First-principles data

* rhombohedral ordered Sn0.2Si0.8C (R3m, no. 160): PET-MAD-S 1.6 (machine-learned potential) elastic stiffness constant C44 124.5 GPa, ν (Hill average) 0.195, Vickers hardness (empirical model) 22.40 GPa, vL (polycrystal) 9.642 km s⁻¹, transverse sound velocity vt of the polycrystalline aggregate 5.935 km s⁻¹, θD from the mean sound velocity 864.3 K
* YScGaN3 (P3m1): PET-OMAD-S (machine-learned potential) elastic stiffness constant C44 71.81 GPa, ν (Hill average) 0.329, vL (polycrystal) 6.938 km s⁻¹, transverse sound velocity vt of the polycrystalline aggregate 3.502 km s⁻¹, θD from the mean sound velocity 516.8 K